hydroxylated (0001) surface of α-Al2O3 at a bridging OH coverage of 15.3 nm⁻², band of the O-H stretch of hydrogen-bonded OH bonded to two Al (the 4th highest in wavenumber of 4 such; one mode per cell) at the reacting site after the step O-H* + (O)2HfCl2* → (O)3HfCl* + HCl (earlier: HfCl4 binds at O-H and loses Cl as HCl, then the grafted group loses Cl as HCl to another O-H), cell covering 1.4 square nanometres
functional: rev-vdW-DF2
remark: the product may have lower forms
avg. bond length (stretching bonds): 0.980 Å

hydrogen-terminated silicon (100)-(2×1) with one hydrogen atom at each end of every dimer, band of the symmetric C-H stretch of CH2 bonded to two C (one mode per cell) at the reacting site after the step Si-H* + Ru(EtCp)(dmpd) → Si-Ru(EtCp)* + Hdmpd (dmpd = 2,4-dimethylpentadienyl), cell covering 1.2 square nanometres
functional: r2SCAN+rVV10
remark: the product may have lower forms
avg. bond length (stretching bonds): 1.100 Å
longitudinal interatomic force constant (Cartesian IFC) of the bond: 28.0 eV/Å²

OH-terminated α-cristobalite SiO2(101) with 4.9 single Si-OH groups per nm², band of the O-H stretch of OH bonded to Si (the higher in wavenumber of 2 such; one mode per cell) at the reacting site after the step O-SiMe3* + Al2Me6 → O-Al2Me5* + SiMe4 (earlier: SiMe3(NMe2) binds at O-H and loses NMe2 as HNMe2), cell covering 1.6 square nanometres
functional: rev-vdW-DF2
remark: the product may have lower forms
avg. bond length (stretching bonds): 0.970 Å

clean Ru(0001) surface, band of the antisymmetric N-C stretch of CH3 bonded to N (mixed with the rock of CH3 bonded to N; one mode per cell) at the reacting site before the step NMe2* → MeN=CH2* + H* (earlier: NMe2 is adsorbed alone), cell covering 1.0 square nanometres
functional: rev-vdW-DF2
avg. bond length (stretching bonds): 1.469 Å